First-principles data

When the H_i–Li_Ga center in hexagonal gallium nitride (charge 0, spin 1/2, about Cs symmetry, nucleus: Ga with 4 N at 1.93 to 1.98 Å and 1 Li at 2.69 Å, 1.98 Å from the atom with the most spin) is calculated with PBEsol on HSE06 geometries (remark: the isotropic part lacks core polarization), the gallium-69 contact hyperfine constant is -57.6 MHz and the axial hyperfine coupling constant b of ⁶⁹Ga (with A∥ = a + 2b) is 1.71 MHz.
We ran r²SCAN on HSE06 geometries on In on Ga's site next to Mg on Ga's site in beta-Ga2O3 (C2/m) (charge +1, spin 1, on the Ga site with 6 O at a mean 2.00 Å and the Ga site with 6 O at a mean 2.00 Å, about C1 symmetry, nucleus: Ga with 4 O at 1.81 to 1.92 Å, 1.92 Å from the atom with the most spin) (remark: the isotropic part lacks core polarization; in a test radical the isotropic part was over 25% off the all-electron value) and found that its gallium-69 contact hyperfine constant is -40.2 MHz and its axial hyperfine coupling constant b of ⁶⁹Ga (with A∥ = a + 2b) is 0.98 MHz.
When the V_P–Mg_Ga center in 3C-gallium phosphide (charge +1, spin 1/2, about C3v symmetry, nucleus: Ga with 3 P at 2.32 Å, with the most spin, mean of 3 alike) is calculated with hybrid DFT (HSE06) (remark: this charge is never the stable one; the isotropic part lacks core polarization), the gallium-69 contact hyperfine constant is 54.6 MHz and the axial hyperfine coupling constant b of ⁶⁹Ga (with A∥ = a + 2b) is 30.1 MHz.